| crystal | system | method | remark | result |
|---|---|---|---|---|
| the aqueous cleavage of the Si-H bond of SiH(GeH3)(OH)-H (a cluster model of SiGe) by water | 3 further explicit waters, in pure water, associative path | PBE0-D3(BJ)/SMD//B3LYP-D4 | this method missed its lab check; the change with temperature is unreliable | decadic logarithm of the Eyring–Polanyi rate per bond in s⁻¹ at 80 °C in neat water -2.4; decadic logarithm of the Eyring–Polanyi rate per bond in s⁻¹ at 160 °C in neat water -1.2 |
| aqueous cleavage of the Si-C bond of SiF3-CF3 (a cluster model of a low-k film, as made or after a plasma) by F⁻ | 3 added explicit waters, c(etchant) = 1 mol/L, along the associative path | ωB97M-V/C-PCM//B3LYP-D4 | this method missed its lab check; the change with temperature is unreliable | lg(k/s⁻¹) per bond from Eyring theory at 80 °C and c(etchant) = 1 mol/L -4.0 |
| the aqueous cleavage of the In-O bond of In(OH)2(H2O)-OIn(OH)2(H2O) (a cluster model of In2O3) by OH⁻ | 3 further explicit waters, etchant at 1 mol/L, hydrolysis | r²SCAN-D4/SMD//B3LYP-D4 | this method missed its lab check; the change with temperature is unreliable; the metal has fewer neighbors than in many solids, so may react far more easily than its film; the metal may hold too few waters; ωB97M-V's barriers on metals are below measured ones; forms with a further bridge, which can be much lower, were left out | lg(k/s⁻¹) per bond from Eyring theory at 80 °C and c(etchant) = 1 mol/L 8.2 |
| the aqueous cleavage of the Si-P bond of Si(OH)3-PH2 (a cluster model of phosphorus-doped silicon) by water | 3 further explicit waters, in pure water, associative path | r²SCAN-D4/SMD//B3LYP-D4 | this method missed its lab check; the change with temperature is unreliable | decadic logarithm of the Eyring–Polanyi rate per bond in s⁻¹ at 80 °C in neat water -0.1; decadic logarithm of the Eyring–Polanyi rate per bond in s⁻¹ at 160 °C in neat water 0.5 |
| aqueous-phase reaction of OH⁻ with Si(OH)3-SiH(SiH3)2 (Si cluster model) that breaks the Si-Si bond | 3 added explicit waters, c(etchant) = 1 mol/L, along the associative path | LC-ωPBE-D3(BJ)/SMD//B3LYP-D4 | this method missed its lab check; the change with temperature is unreliable | lg(k/s⁻¹) per bond from Eyring theory at 80 °C and c(etchant) = 1 mol/L 4.8 |
| aqueous cleavage of the Si-O bond of SiH2(SiH3)-OH (a cluster model of silicon) by water (helped by H3PO4) | 3 added explicit waters, c(etchant) = 1 mol/L, along the associative path | LC-ωPBE-D3(BJ)/SMD//B3LYP-D4 | this method missed its lab check; the change with temperature is unreliable | lg(k/s⁻¹) per bond from Eyring theory at 80 °C and c(etchant) = 1 mol/L 2.7; lg(k/s⁻¹) per bond from Eyring theory at 160 °C and c(etchant) = 1 mol/L 2.9 |
| Si-C bond oxidation by H2O2(aq) (low-k organosilicate, cluster model Si(OH)F2-CH3) | reactants plus 3 explicit H2O, etchant conc. 1 M, multistep oxidative route | DLPNO-CCSD(T)/CBS//B3LYP-D4 plus ωB97M-V/SMD solvation | this method missed its lab check; the change with temperature is unreliable | lg(k/s⁻¹) per bond from Eyring theory at 80 °C and c(etchant) = 1 mol/L -9.8 |
| aqueous cleavage of the Si-O bond of SiH(GeH3)2-OH (a cluster model of SiGe) by OH⁻ | 3 added explicit waters, c(etchant) = 1 mol/L, along the associative path | LC-ωPBE-D3(BJ)/SMD//B3LYP-D4 | this method missed its lab check; the change with temperature is unreliable | lg(k/s⁻¹) per bond from Eyring theory at 80 °C and c(etchant) = 1 mol/L 3.9 |
| aqueous cleavage of the Si-Si bond of Si(NH2)3-SiH3 (a cluster model of silicon-rich nitride) by water | associative route in pure H₂O, 3 explicit waters in addition to the reactants | r²SCAN-D4/SMD//B3LYP-D4 | this method missed its lab check; the change with temperature is unreliable | decadic logarithm of the Eyring–Polanyi rate per bond in s⁻¹ at 80 °C in neat water 2.0; decadic logarithm of the Eyring–Polanyi rate per bond in s⁻¹ at 160 °C in neat water 2.5 |
| OH⁻-induced Ge-H bond rupture in the GeH(SiH3)2-H cluster of SiGe, with N(CH3)4⁺, in water | direct reaction with 1 M pre-associated etchant without forming an adduct, 3 extra explicit solvent waters | LC-ωPBE-D3(BJ)/SMD//B3LYP-D4 | this method missed its lab check; the change with temperature is unreliable; rough, as its top isn't a saddle; ωB97M-V's barriers for Ge and SiGe are far above those from measured etch rates | per-bond log10 TST rate (rate in s⁻¹) for 1 M preassociated etchant at T = 80 °C -7.8 |
| the aqueous cleavage of the Si-Si bond of Si(OH)-Si at a corner of a ten-atom cage cut from silicon and capped with H, as on a (111) face (a cluster model of silicon) by HF with H3O⁺ | 3 further explicit waters, etchant at 1 mol/L, its parts already together, associative path | r²SCAN-D4/SMD//B3LYP-D4 | this method missed its lab check; the change with temperature is unreliable; a lower path may exist | per-bond log10 TST rate (rate in s⁻¹) for 1 M preassociated etchant at T = 80 °C -4.8 |